Computed values

* gas-phase reaction Mg(SiH3)Cl → MgCl + SiH3: r2SCAN-D4//PBE0-D3(BJ) (remark: not checked against measurements) bond dissociation enthalpy at 298 K 227.9 kJ/mol
* hcp Ru (10-11)[1-210] symmetric tilt grain boundary containing Ni, one impurity atom per 0.66 nm²: r2SCAN meta-GGA (remark: not checked against measurements) free-surface segregation energy from a substitutional site in bulk Ru (negative if bound) (solute at its most stable site on either fracture surface) -0.66 eV